First-principles data

We ran RPBE//rev-vdW-DF2 on the reaction AlH3(N(CH3)3)* → AlH2(N(CH3)3)* + H* on Al/Sc-terminated Al3Sc(111) precovered with 2.5 Me-amd per nm² (2.03 nm² cell, Me-amd: N,N'-dimethylacetamidinate) (remark: the layer rearranges into a higher form than its reference, and a lower one may exist) and found that its ETS relative to the gas-phase reactant is 0.31 eV.